First-principles data

r²SCAN run on AlYF6 (space group #148) finished: volumetric mass density = 3.26 g cm⁻³, energy above the lowest-energy combination of other phases = 42 meV atom⁻¹, E_coh = 5.76 eV/atom
a test of r2SCAN+U's magnetic order (no splitting calculated) run on CrMnY2O6 (space group #14) finished: mean AM spin splitting at the HSE06 level = 0.000 eV